Computed values

Crystal; Functional; Applied gate bias [V]; Capacitive equivalent oxide thickness (CET) [nm]
H|Si2|CH3 at −2.5% strain with 12×10¹² holes per cm²; Quantum ESPRESSO (PBE, charged gate); -0.898; 1.71